{"formula": "Ba2LuBiO6", "sg": "C2/m", "xc": "PBEsol", "electron band mass [m₀]": 0.35}
{"formula": "tetragonal Hf3Pt4", "sg": "I4/mmm, No. 139", "case": "on the lattice of Ta3Pt4", "xc": "r²SCAN", "near-Fermi-level density of states (DOS, window half-width ≈ 0.2 eV) [states/eV per atom]": 0.684}